{"compound": "AlCu4", "space_group": "P213, #198", "system": "under biaxial strain of +3% in the (001) plane, other dimensions fixed", "method": "r2SCAN", "reflectance at 589 nm [%]": 67.42, "refractive index at 589 nm": 2.427, "extinction coefficient at 589 nm": 4.249, "refractive index at 193 nm": 1.080, "extinction coefficient at 193 nm": 1.748}
{"compound": "ZrPdF6", "space_group": "R-3, #148", "method": "PBEsol", "remark": "doubtful: it relaxed to a cell whose proportions differ from the given one's by over 8%", "reflectance at 589 nm [%]": 1.356, "refractive index at 589 nm": 1.263, "extinction coefficient at 589 nm": 0.015, "refractive index at 193 nm": 1.438, "extinction coefficient at 193 nm": 0.184}
{"compound": "Ag2KRbCl6", "space_group": "P-1, #2", "system": "at p = 8 GPa", "method": "TASK", "reflectance at 589 nm [%]": 10.86, "refractive index at 589 nm": 0.997, "extinction coefficient at 589 nm": 0.697, "refractive index at 193 nm": 1.800, "extinction coefficient at 193 nm": 0.032}
{"compound": "Al5Co2Ru3", "space_group": "R-3m, #166", "system": "at p = 6 GPa", "method": "r2SCAN", "reflectance at 589 nm [%]": 40.31, "refractive index at 589 nm": 2.862, "extinction coefficient at 589 nm": 2.065, "refractive index at 193 nm": 2.482, "extinction coefficient at 193 nm": 1.388}
{"compound": "Bi2Ni2SrBa3O12", "space_group": "P-4m2, #115", "method": "r2SCAN", "reflectance at 589 nm [%]": 45.44, "refractive index at 589 nm": 1.397, "extinction coefficient at 589 nm": 2.121, "refractive index at 193 nm": 1.941, "extinction coefficient at 193 nm": 0.257}
{"compound": "In3Au2P5", "space_group": "P4/mmm", "system": "on the lattice of In3Ga2P5", "method": "PBEsol", "reflectance at 589 nm [%]": 60.70, "refractive index at 589 nm": 2.439, "extinction coefficient at 589 nm": 3.605, "refractive index at 193 nm": 0.935, "extinction coefficient at 193 nm": 2.256}
{"compound": "MnB4", "space_group": "Pnnm, #58", "system": "ε_[100] = +2.25%, uniaxial", "method": "r2SCAN", "reflectance at 589 nm [%]": 39.29, "refractive index at 589 nm": 3.819, "refractive index at 193 nm": 2.078, "extinction coefficient at 193 nm": 1.933}
{"compound": "Cu2MgCaAs2", "space_group": "P-3m1, #164", "system": "cell parameters taken from CaMgCu2P2", "method": "PBEsol", "reflectance at 589 nm [%]": 49.32, "refractive index at 589 nm": 4.536, "extinction coefficient at 589 nm": 2.270, "refractive index at 193 nm": 1.433, "extinction coefficient at 193 nm": 1.969}